Calculated properties

- Ca2Pd4CuAs3 in P-4m2, neutral Pd vacancy (site 1 of 3), 30-atom cell: HISS density of states within about 0.4 eV of the Fermi level 0.369 states/eV per atom
- In2CuAu8 in Immm, neutral Cu interstitial (Cu_i), 33-atom cell: mBEEF density of states within about 0.4 eV of the Fermi level 0.309 states/eV per atom
- Ga2NiFe4 in R-3m, neutral C interstitial defect (C_i), 28-atom cell: PBEsol density of states within about 0.4 eV of the Fermi level 0.578 states/eV per atom, spin polarisation near the Fermi level -9.39 %, largest spin moment on one atom 2.382 μB
- Co2Al5 in P63/mmc: vdW-DF-cx density of states within about 0.4 eV of the Fermi level 0.283 states/eV per atom